Calculated properties

[optB88-vdW//rev-vdW-DF2] CH3N(CH3)CH2C(CH3)O on the Al-terminated (10-11) surface of Ni2Al3 (remark: the same calculation in rev-vdW-DF2 missed its lab check on binding energies): harmonic Gibbs free energy of adsorption at 10 Pa and 200 °C = -1.68 eV, harmonic Gibbs free energy of adsorption at 10 Pa and 300 °C = -1.35 eV, harmonic Gibbs free energy of adsorption at 10 Pa and 400 °C = -1.02 eV
[PBEsol on HSE06 geometries] wurtzite GaN [P6_3mc], interstitial platinum (Pt_i), charge +3, spin 1/2, about C1 symmetry, nucleus: Ga with 4 N at 1.82 to 2.08 Å and 1 Pt at 2.40 Å, 2.4 Å from the atom with the most spin (remark: this charge is never the stable one; the isotropic part lacks core polarization): gallium-69 contact hyperfine constant = -23.2 MHz, anisotropic part (A∥ − a_iso)/2 of the ⁶⁹Ga hyperfine interaction = 1.11 MHz
[r2SCAN+rVV10] otherwise hydrogen-covered germanium (110) surface, reaction GeH3Cl(g) → GeH3* + Cl* (dissociative adsorption) at two bonded surface atoms (bare Ge and bare Ge), in-plane supercell area 1.36 nm²: d(Ge-Ge) of the new bond, product = 2.43 Å, Cl-Ge internuclear distance across the new bond in the optimized product structure = 2.21 Å
[r2SCAN with semicore states] amorphous In-Zn oxide (In:Zn = 1:2), O atom (bonded to 3 In and 1 Zn at 2.01 to 2.19 Å), defect-free, quenched sample 7 (remark: such values missed their lab check; a learned potential made the glass; the sign means little, as η is near 1): ¹⁷O quadrupolar coupling constant C_Q = -1.26 MHz
[r2SCAN+rVV10//rev-vdW-DF2] SiH2CH3_ad on the CoSi(100) facet terminated by both Co and Si and already bearing CH3 at a surface density of 6.8 nm⁻², slab cell with a surface area of 1.17 nm² (remark: the same calculation in rev-vdW-DF2 missed its lab check on clean surfaces; the layer rearranges into a higher form than its reference, and a lower one may exist; the slab's lower magnetic state isn't used): E_form (ref. CH4(g), SiH4(g), H2(g)) = -0.31 eV, shift in adsorption energy vs. the clean surface (positive if weaker) = 0.93 eV
[BEEF-vdW on rev-vdW-DF2 geometries] bare (110)-oriented RuO2 surface, ordered monolayer of the sulfonic acid C12H26O3S (R-SO3H → RSO3* + H*, R = dodecyl, H* on a surface anion), molecular coverage 5.1 nm⁻², 2 per periodic cell (remark: not checked against measurements; r2SCAN+rVV10's magnetism here may be an artefact; not every molecule is bonded to the surface; protons moved, so the layer isn't quite the equation's product; without spin, though the layer may be magnetic): energy change per molecule on reaction of the gas with the uncoated surface (negative if energy is released) = -2.27 eV
[r2SCAN] Si self-diffusion along the Σ19 (331)[1-10] symmetric tilt grain boundary in diamond-cubic Si, Q = 0 (remark: not checked against measurements): Si self-interstitial migration energy along [1-10] = 0.27 eV, Si self-interstitial migration energy along [11-6] = 1.41 eV
[transition-state theory on r2SCAN+rVV10] a-Si2N2O with coverages of 1.7 nm⁻² for NH2, 3.4 nm⁻² for OH and 3.4 nm⁻² for NH, etch step (*O)SiF3 + HCl(g) → *OH + SiClF3(g) (HCl breaking the last Si-O back bond; once the site has reacted with 2 HF; the site also has a dative bond to *NH2), the Si whose 1.77 Å bond is severed, initially bonded to F (1.64, 1.64, 1.67 Å), N (1.75 Å) and O (1.77 Å), simulation cell of 1.18 nm² (remark: this method missed its lab check on barriers; a higher saddle may lie on the way; its edge-sharing tetrahedra may be unusually reactive; one patch of a glass that a learned potential made; one site of one small amorphous model; the reference surface relaxed to a lower form; the surface is metastable, as it has a lower form): log10 of the forward rate per vacant site (s⁻¹) from the gas at a reactant partial pressure of 1 Torr and 25 °C = -35.5, log10 of the forward rate per vacant site (s⁻¹) from the gas at a reactant partial pressure of 1 Torr and 250 °C = -19.3, log10 of the forward rate per vacant site (s⁻¹) from the gas at a reactant partial pressure of 1 Torr and 600 °C = -10.6
[r2SCAN ΔSCF on r2SCAN+rVV10 geometries] bare monoclinic-phase HfO2 (-111) substrate, surface Hf atom (bonded to 5 O, and to Cl of the adsorbate; 0.7 Å below the adsorbate-free surface's top heavy atom) beside the adsorbed product of the step SiCl3* → SiCl2* + Cl* (earlier: Si2Cl6 dissociates at its bond to SiCl3; SiCl3 = trichlorosilyl), surface coverage 0.76 nm⁻² (remark: its lab check passed, but had no case like this; its calibration, in a metal, may not carry over; the product may have lower forms; less sure for a transition metal in a compound): Hf 4f7/2 BE (vs. E_vac of the adsorbate-free surface, one-point calibration to experiment) = 21.44 eV
[HSE06] tetragonal Hf1 O4 Si1 [I4_1/amd], nitrogen substitutional on oxygen (N_O), total magnetic moment 1 μB for q = +4 and 2 μB for q = +3 (remark: it has rearranged away from the named sites; the same atoms are lower as another defect; one charge is never the lowest (negative U); the spin is unsure; one vibration describes it poorly; from an extrapolated curve; such values missed their lab check): dimensionless Huang–Rhys coupling constant S for the defect relaxing in charge state +4 from its charge +3 geometry = 65
[optB88-vdW//rev-vdW-DF2] CH3CH2I(a) → CH3CHI(a) + H(a) on the Rh(111) surface with a preadsorbed fluorine density of 9.9 atoms/nm², slab cell with a surface area of 1.01 nm² (remark: not checked against measurements; an adsorbed state may be short-lived): reaction energy relative to isolated adsorbed species, without coadsorbate interactions = 0.36 eV
[G0W0@ωB97X-D3(BJ)//ωB97X-D3(BJ)] gaseous MoO2Cl2(NMe3), name: dichlorodioxo(trimethylamine)molybdenum (remark: not checked against measurements): binding energy of occupied level 7, counted from the highest, with levels of like energy grouped = 13.0 eV, binding energy of occupied level 8, counted from the highest, with levels of like energy grouped = 13.7 eV, binding energy of occupied level 9, counted from the highest, with levels of like energy grouped = 13.8 eV, binding energy of occupied level 10, counted from the highest, with levels of like energy grouped = 14.0 eV, binding energy of occupied level 11, counted from the highest, with levels of like energy grouped = 14.3 eV, binding energy of occupied level 12, counted from the highest, with levels of like energy grouped = 14.8 eV
[HSE06 on r2SCAN+rVV10 geometries] polar orthorhombic (Pca21) HfO2 with Sc on 12.5% of the cation sites and compensating vacancies on 3.12% of the O sites, epitaxially strained to the (001) plane of the polar phase at 0% biaxial strain, in its own lowest-energy orientation, single Hf28Sc4O62 SQS (remark: not checked against measurements): computed E_g (counting any defect levels) = 5.4 eV
[optB86b-vdW on r2SCAN geometries] trigonal tungsten carbide (W2C) [P-31m], gold diffusion by exchange with a vacancy, replacing tungsten, with a tungsten-site vacancy as its partner (remark: not checked against measurements): vacancy–solute binding energy, positive for attraction = 0.57 eV
[PBEsol on HSE06 geometries] rutile GeO2 [P4_2/mnm], complex formed by a nitrogen substitutional on oxygen and a nitrogen substitutional on oxygen (N_O–N_O), charge 0, spin 1, about C2h symmetry, nucleus: Ge with 5 O at 1.88 to 1.89 Å and 1 N at 1.94 Å, 1.94 Å from the atom with the most spin, mean of 2 alike: ⁷³Ge quadrupolar coupling constant = -15.0 MHz, local spin population from Voronoi analysis = -0.006 electrons
[HSE06] cubic GaP, complex formed by an oxygen substitutional on phosphorus and a zinc substitutional on gallium (O_P–Zn_Ga), charge -1, spin 1/2, about Cs symmetry, nucleus: P with 4 Ga at 2.35 to 2.39 Å, 2.39 Å from the atom with the most spin (remark: this charge is never the stable one; the isotropic part lacks core polarization): ³¹P A-tensor principal component of least magnitude = 76.9 MHz, ³¹P A-tensor principal component of second-largest magnitude = 80.5 MHz, largest-magnitude principal value of the ³¹P hyperfine tensor = 120 MHz
[r2SCAN] Ti2N [P42/mnm], S trapped at a vacancy of Ti, S next to 5 Ti and 4 N, including the vacancy's formation, S taken from S2 gas, removed Ti referred to the pure element (remark: not checked against measurements): solution energy without ZPE correction = 1.70 eV, solution energy E_sol including zero-point energy = 1.74 eV
[r2SCAN] amorphous In-Ga-Zn oxide (In:Ga:Zn = 1:4:1), O atom (bonded to 2 Ga and 1 Zn; to 3 Ga and 1 Zn without the defect; 2.74 Å from the defect) at interstitial H (charge +1; as a hydroxyl; nearest metals Ga at 2.3 Å, Zn at 2.4 Å, Zn at 2.4 Å, Ga at 2.7 Å and Ga at 3.0 Å) (remark: not checked against measurements; a learned potential made the glass; without the cell's charged background, about 0.2 eV higher per unit of positive charge; with the core hole its sign may differ): O 1s binding energy shift without final-state effects, relative to the O average in the defect-free film = 0.18 eV, defect-induced initial-state shift in the O 1s binding energy of the same atom = -0.16 eV
[PBEsol on HSE06 geometries] 2H-AlN, complex formed by a germanium substitutional on aluminum and interstitial nitrogen (Ge_Al–N_i), charge +1, spin 1/2, about Cs symmetry, nucleus: Al with 4 N at 1.84 to 1.88 Å, 2.54 Å from the atom with the most spin, mean of 2 alike: quadrupole coupling constant C_Q(²⁷Al) = 10.0 MHz, local spin population from Voronoi analysis = 0.027 electrons
[HSEsol] B4 ZnO, selenium substitutional on oxygen (Se_O), charge-state-specific ground-state geometry (remark: not checked against measurements): P_min (q = +1, E_F at VBM), lowest principal value of the elastic dipole tensor P_ij (P > 0 for expansion) = 13.2 eV, elastic dipole tensor, middle principal component, q = +1, E_F at VBM, positive if the defect expands the lattice = 17.7 eV, maximum eigenvalue of the elastic dipole tensor P_ij for q = +1 and E_F = E_VBM (positive = expansive) = 18.1 eV
[optB88-vdW on rev-vdW-DF2 geometries] clean rutile SnO2 (110) surface, ordered monolayer of the sulfonic acid C8H18O3S (R-SO3H → RSO3* + H*, R = octyl, H* on a surface anion), molecular coverage 2.33 nm⁻², 1 per periodic cell (remark: this kind of calculation missed its lab check; sensitive to the slab's thickness; such changes were mostly too negative): surface-dipole contribution to the work function change on coating (vacuum-level step, no band bending) = -1.21 eV
[ωB97M-V/SMD//B3LYP-D4 with no outer waters] Ge(C3H2O4)2(OH)2²⁻ (aq), octahedral, singlet, ligand bound by 4 carboxyl O; ligand, in any protonation state: malonate: minimum Wiberg bond order between Ge and a carboxyl O of the ligand = 0.46, highest WBI among the bonds from Ge to the ligand's carboxyl O atoms = 0.47, bond order between germanium and coordinated OH⁻ from Wiberg analysis = 0.65
[TASK] an O vacancy near the interface of amorphous Al2O3 on monolayer WSe2, 2.5 Å into the amorphous Al2O3 from interface 2, at a site bonded to 3 Al (remark: one site in one model; a metastable level in HSE06; not converged with the cell's size; a lower structure may be missing; the same calculation in HSE06 missed its lab check): defect level (+2/+1) above the valence band edge of monolayer WSe2 = 0.85 eV
[rev-vdW-DF2//r2SCAN+rVV10] TiN(100) at zero adsorbate coverage, etch step *Ti + *NH2 + HBr(g) → *Ti-Br + NH3(g) (HBr turning NH2 into NH3; once the site has reacted with 2 HBr), 1.16 nm² slab cell (remark: not checked against measurements; other bonds change too): energy of reaction at the most favorable site found, from isolated reactants to desorbed products = -1.33 eV